Simulation summary

HSE06-D3(BJ)//r²SCAN+rVV10 gives the reaction N-H* + GaMe3 → N-GaMe2* + CH4 (first ligand exchange) on AlN(10-10), with one NH2 on each top Al and one H on each top N (0.93 nm² cell) (remark: not checked against measurements) an adsorption energy before reaction (negative if bound) of -1.13 eV, a reaction energy (from the separated reactants to the separated products) of -0.92 eV, a reaction energy (from the separated reactants to the separated products, at the best site found) of -1.91 eV and a reaction energy (from the separated reactants to the adsorbed products, before desorption) of -0.81 eV. HSE06//r²SCAN+rVV10 predicts that Si(100)-(2×1), with one NH2 and one H on each dimer, and every NH2 on the same side of the row (remark: a thin slab's edges, which may be those of its other face) has a valence band maximum relative to the vacuum level of -4.75 eV and a conduction band minimum relative to the vacuum level of -3.05 eV. optB88-vdW//rev-vdW-DF2 gives the reaction Ir(Me-amd)(CO)2* → Ir(Me-amd)(CO)* + CO* on Si-terminated IrSi(011) (axes b < a < c) (Me-amd: N,N'-dimethylacetamidinate) (remark: the same calculation in rev-vdW-DF2 missed its lab check) an activation barrier from the adsorbed reactant of 0.53 eV and an energy of the transition state relative to the gas-phase reactant of -2.90 eV. hybrid DFT (HSE06) predicts that the vacancy-Ge pair (V_C–Ge_Si) in 4H-SiC (P63mc) (4H polytype, charge +1, spin 1/2, on the hexagonal site of Si and the quasi-cubic site of C, about Cs symmetry, nucleus: Si with 3 C at 1.85 to 1.90 Å, with the most spin, mean of 2 alike) (remark: the isotropic part lacks core polarization) has an isotropic ²⁹Si hyperfine coupling a of -126 MHz and an axial ²⁹Si hyperfine coupling b (A∥ = a + 2b) of -17.7 MHz. PBEsol on r²SCAN+rVV10 geometries predicts that (111)-oriented polar orthorhombic Hf0.5Zr0.5O2 (space group Pca2_1) between short-circuited (0001)-oriented ruthenium electrodes (6 cation planes thick, ordered alloy, hcp Ru strained to fit the film, abrupt single-domain model, polarization counted from cubic fluorite, with Y in place of all the outermost cations and 1/2 O removed for each outermost cation at its top interface, polarized toward the top interface) (remark: not checked against measurements) has an out-of-plane electric field in the film (negative if it opposes the polarization) of 1.8 MV/cm. DFT (r2SCAN) predicts that an O atom (bonded to 2 Ga and 2 Zn; 3.98 Å from the defect) at interstitial H (charge -1; as a hydroxyl; nearest metals Zn at 2.1 Å, Ga at 2.4 Å, In at 2.5 Å, Zn at 2.6 Å and Zn at 2.7 Å) in InGaZnO4 with an amorphous structure (remark: such values missed their lab check; a learned potential made the glass; metals trap two of the electrons, and in HSE06 such forms are almost never as stable as charge +1; includes a lasting rearrangement of the glass) has a quadrupole coupling C_Q of ¹⁷O of 2.23 MHz and a field-gradient asymmetry η of 0.43. r²SCAN molecular dynamics gives the recoil ejection of Cl from the surface of Si0.5Ge0.5(100)-(2×1), with one Cl on each dimer atom (kick 25° from the outward normal at a random open azimuth to the Cl atom, which has 1 Cl-Ge bond to the surface and is outermost, 1.22 nm² cell at 0 K, one trajectory after a recoil of 4.577 eV) a greatest force pulling the Cl back of 2.38 eV/Å, a rise of the Cl at the greatest force of 0.61 Å, an angle of its flight from the normal (as the Cl comes clear) of 54 degrees, a kinetic energy of its lateral motion (as the Cl comes clear) of 0.55 eV, a kinetic energy of the slab (as the Cl comes clear) of 0.12 eV and a largest displacement in the slab (as the Cl comes clear) of 0.44 Å. r²SCAN+rVV10 with HSE06 band edges gives B on As's site in As2Se3 (C2/m) (on the 4i site with 6 Se neighbours at a mean 2.69 Å, with the pure elements as reservoirs) (remark: not checked against measurements) a formation energy with Fermi level in mid gap of 0.61 eV and a most stable charge with Fermi level in mid gap of 0.00 e. HSE06 ΔSCF on r²SCAN+rVV10 geometries predicts that a C atom (in C4H8O; bonded to 2 H and 2 C; C-C 1.51 to 1.52 Å) of reacted butanal (inserted into a surface Si-O bond) on SiO2 (amorphous, 4.1 surface OH per nm²) (at a coverage of 0.69/nm²) (remark: not checked against measurements; one small patch, and a learned potential made the glass; the surface is metastable, as it has a lower form; other products may be lower) has a core-level C 1s binding-energy shift (relative to C bonded to 2 H and 2 C in gaseous butanal, 1.50 and 1.52 Å from its heavy neighbours) of -0.66 eV. rev-vdW-DF2 predicts that SiH on the (110) surface of molybdenum precovered with 7.1 SiCl species per nm² (surface cell area 1.12 nm²) has a net Bader charge on the adsorbate of -0.08 e, a work function change on adsorption of -0.08 eV and a highest harmonic wavenumber of the adsorbate of 2162 cm-1. transition-state theory on CCSD(T)//PBE0-D3(BJ) gives the gas-phase reaction B(iBu)Cl2 → BHCl2 + Me2C=CH2 (remark: not checked against measurements) a log10 of the high-pressure rate constant in s⁻¹ (200 °C) of -3.8, a log10 of the high-pressure rate constant in s⁻¹ (300 °C) of -0.9 and a log10 of the high-pressure rate constant in s⁻¹ (400 °C) of 1.2. RPBE + defect scattering theory predicts that off-center C on Al's site in Al3Y (P63/mmc) (remark: not checked against measurements; another form has nearly the same energy) has a residual resistivity in the dilute limit (averaged over directions) of 34.8 μΩ cm per at.%. collision theory for hard spheres 5 Å across predicts that the gas-phase ligand exchange Cu(Me-amd) + SiH2Cl2 → CuCl + SiH2ClN(C(CH3)(NCH3))(CH3) (Me-amd: N,N'-dimethylacetamidinate) (remark: not checked against measurements; no saddle was found, and the real rate may be far lower; the pair may be trapped as a complex) has a log10 of an upper bound on the rate constant in cm³ molecule⁻¹ s⁻¹ (100 °C, high-pressure limit) of -9.5, a log10 of an upper bound on the rate constant in cm³ molecule⁻¹ s⁻¹ (200 °C, high-pressure limit) of -9.5, a log10 of an upper bound on the rate constant in cm³ molecule⁻¹ s⁻¹ (300 °C, high-pressure limit) of -9.5 and a log10 of an upper bound on the rate constant in cm³ molecule⁻¹ s⁻¹ (400 °C, high-pressure limit) of -9.4. LAK on r²SCAN geometries predicts that an In atom (bonded to 5 O at 2.09 to 2.32 Å) in amorphous In2O3 (defect-free, quenched sample 2) (remark: such values missed their lab check, which had only other elements; a learned potential made the glass) has a quadrupole coupling C_Q of ¹¹⁵In of 237 MHz. rev-vdW-DF2 predicts that the reaction TiNCl3* → TiCl3* + N* on N/Ti-terminated TiN(100) (remark: this method puts whole depositions too far uphill) has a reaction energy (each species adsorbed separately) of 2.44 eV. r²SCAN+rVV10 gives the reaction C3H9Si* + H2O → C3H10OSi + H* at a full inhibitor layer of (dimethylamino)trimethylsilane (bound by SiMe3(NMe2) + H* → SiC3H9* + C2H7N; 2.0 per nm²) on beta-Si3N4 (0001) with 6.0 OH and 6.0 NH groups per nm² (1.50 nm² supercell) (remark: the slab has a lower form) a length of the new H-O bond in the product of 0.97 Å. r²SCAN+rVV10 on r²SCAN geometries predicts that amorphous Al2O3 with one added Ir atom (averaged over the lowest-energy site in each cell) (remark: not checked against measurements; a learned potential made the glass) has a transition level above valence band (+3/+2) of 0.95 eV, a transition level above valence band (+2/+1) of 1.49 eV, a transition level above valence band (+1/0) of 2.51 eV and a transition level above valence band (0/-1) of 2.53 eV. harmonic transition-state theory on RPBE//rev-vdW-DF2 gives *CoI → *Co + *I on the mixed Co/Si-terminated CoSi(100) surface a log10 of the forward rate constant in s⁻¹ (200 °C) of 4.2, a log10 of the forward rate constant in s⁻¹ (300 °C) of 5.6, a log10 of the forward rate constant in s⁻¹ (400 °C) of 6.7 and a log10 of the backward rate constant in s⁻¹ (300 °C, per site at unit coverages) of 11.7. DFT (r2SCAN) gives amorphous Ta40W35Si25 with one added Cu atom (optimized from starting points in the largest free-volume pockets, avg. over sites) (remark: a learned potential made the glass) a Bader charge of Cu (at the easiest hop's saddle) of -0.68 e, a Bader volume of Cu (at the easiest hop's saddle) of 13.6 Å³, a magnetic moment of Cu (at the easiest hop's saddle) of 0.0 μB and a distance from Cu to its nearest atom (at the easiest hop's saddle) of 2.26 Å. r²SCAN+rVV10 gives one NH3 molecule in SiO2 (amorphous, Si:OH = 6:1, model formula Si36O75H6) (guest in the most stable position of one cell, its centre 2.52 Å from the nearest atom of the empty glass, nearest guest–host pair N–H at 1.65 Å) (remark: not checked against measurements; the glass is a bond-switching model) a solution energy (from the free gas, negative if bound) of -0.79 eV and a zero-point correction to the solution energy of 0.11 eV. r²SCAN+rVV10//rev-vdW-DF2 gives Hdmap adsorbed on Si-terminated NiSi2(111) (Hdmap: 1-dimethylamino-2-propanol) (remark: the same calculation in rev-vdW-DF2 missed its lab check on binding energies) a harmonic free energy of adsorption at 10 Pa (200 °C) of 0.17 eV, a harmonic free energy of adsorption at 10 Pa (300 °C) of 0.45 eV and a harmonic free energy of adsorption at 10 Pa (400 °C) of 0.72 eV. r²SCAN-D4//ωB97X-D3(BJ) predicts that gas-phase abstraction from SiBr4 by SiCl3 to form SiBr3 and SiBrCl3 (remark: the same calculation in ωB97M-V missed its lab check on activation energies) has an activation enthalpy at 298 K (from separated reactants, doublet path) of 14.9 kJ/mol. r²SCAN+rVV10//rev-vdW-DF2 gives CH3CH(CH)NCHCNC(CH2)CH2* + O* -> CH3CH(C)NCHCNC(CH2)CH2* + OH* on Ni (111) (remark: the same calculation in rev-vdW-DF2 missed its lab check; its magnetic state may differ from rev-vdW-DF2's) an activation barrier from the separately adsorbed reactants of 1.45 eV. PBEsol ΔSCF on r²SCAN+rVV10 geometries gives an N atom (bonded to 2 H and C, and to Ti of the surface) of intact adsorbed aniline on clean C54 TiSi2(001) surface (at a coverage of 0.64/nm²) (remark: not checked against measurements; the thin slab distorts; the surface is metastable, as it has a lower form; a bond of the surface opens) a core-level N 1s binding-energy shift (relative to N bonded to 2 H and C in gaseous aniline, after adding the adsorbate-free surface's work function) of -0.61 eV. r²SCAN with spin–orbit coupling predicts that B2 RhAl (Pm-3m) (remark: not checked against measurements) has a Fermi surface area summed over both spins of 17.5 Å⁻², a mean Fermi velocity of 8.65 ×10⁵ m/s and a density of states at the Fermi level of 0.218 states/(eV atom). DFT-PBEsol predicts that aluminum on hafnium's site in a stack of monoclinic HfO2(001) sandwiched between TaN(001) electrodes (3.2 Å from the electrode's outer plane at interface 1, in the monoclinic HfO2, at a site bonded to 1 N + 6 O, 7.5×10¹³ per cm²) (remark: one site in one model; the defect moves or rebonds away from this site; includes another atom's leaving its site; not checked against measurements) has a formation energy at the electrode's Fermi level (against fcc Al and hcp Hf) of 1.59 eV. rev-vdW-DF2 predicts that the reaction Ru(dmbd)(CO)3(g) + 6 (CH3)2NNH2(g) → Ru(s) + 6 CH3NCH2(g) + 6 HCN(g) + 3 CO(g) + 11 H2(g) (dmbd: 2,3-dimethylbutadiene) (remark: this method missed its lab check, putting depositions too far uphill) has an electronic reaction energy of 14.61 eV, a reaction free energy with each gas at 1 bar (200 °C) of -1.71 eV, a reaction free energy with each gas at 1 bar (300 °C) of -4.42 eV and a reaction free energy with each gas at 1 bar (400 °C) of -7.16 eV. ωB97X-D3(BJ) gives gaseous As(OMe)3⁻ (doublet, anion of: trimethoxyarsine) (remark: the ion is at best metastable) a Hirshfeld charge on the As atom of 0.16 e, a least positive Hirshfeld charge on one methoxo ligand of -0.46 e, a most positive Hirshfeld charge on one methoxo ligand of -0.28 e, a Hirshfeld spin population on the As atom of 0.73 and a Hirshfeld spin population on each methoxo ligand of 0.09. hybrid DFT (HSE06) predicts that HfBi2 (Pnnm) (r2SCAN structure, axes c < a < b) (remark: without dispersion, so weakly bound layers or chains may lie too far apart) has a ballistic conductance per area (across the (111) plane) of 0.104 ×10¹⁵ S/m². LAK on r²SCAN geometries gives an In atom (neighbours O at 2.08, 2.12, 2.14, 2.16 and 2.20 Å; nearest metal Zn at 3.10 Å; 2.26 Å from the defect) at an O vacancy (charge +1; the missing O was bonded to 1 In, 1 Ga and 1 Zn; nearest metals Ga at 1.6 Å, Zn at 1.7 Å, In at 2.3 Å, Zn at 3.4 Å and In at 3.5 Å) in amorphous 5:1:3 indium-gallium-zinc oxide (remark: a learned potential made the glass; it may ionize in a larger cell; this form is never the stable one in HSE06) a net s spin on the atom (in its PAW sphere) of -0.002 electrons, a net p spin on the atom (in its PAW sphere) of -0.002 electrons and a net d spin on the atom (in its PAW sphere) of 0.003 electrons. RPBE on r²SCAN+rVV10 geometries predicts that 1H-WSe2 monolayer, free-standing, with two side-by-side Se vacancies in the upper Se plane and one Ta atom (remark: the same calculation in r2SCAN+rVV10 missed its lab check) has a binding energy (at its deepest site, against the free atom, positive if bound) of 5.92 eV, an energy relative to the free atom (at the transition state for passing through) of -1.44 eV, an energy relative to an adatom on the pristine sheet (at its deepest site) of -4.73 eV and an energy relative to an adatom on the pristine sheet (at the transition state for passing through) of -0.25 eV. HISS gives an O vacancy with added 2 H near the interface of amorphous Al2O3 on amorphous SiO2 (0.6 Å into the amorphous Al2O3 from interface 1) (remark: one site in one model; a lower structure may be missing; includes a wider rearrangement of the stack; not checked against measurements) a binding energy (positive if bound) relative to 2 free H atoms (charge +2 before and after) of 5.94 eV and a binding energy (positive if bound) relative to 2 free H atoms (Fermi level at mid-gap of amorphous Al2O3) of 5.94 eV.